scalar-relativistic PBE0 predicts that the V–Ba pair (neutral atoms, isolated) (lowest-energy electronic solution found, vs. two non-interacting atoms) (remark: not checked against measurements) has an E_int at R = 2.2 Å of 0.222 eV and an E_int at R = 2.4 Å of -0.429 eV. rev-vdW-DF2 predicts that MoCp(CO) adsorbed on Mo(110) (remark: close to its periodic image, so may depend on the cell's size) has a minimum Mo(ads)-Mo(surf) bond distance of 2.44 Å, a shortest C–Mo bond length between adsorbate and surface of 2.14 Å, a shortest O–Mo bond length between adsorbate and surface of 2.09 Å, a longest C-C bond length in the adsorbate of 1.51 Å, a longest intra-adsorbate Mo-C bond length of 2.44 Å and an internal C-O bond length of the adsorbate of 1.32 Å.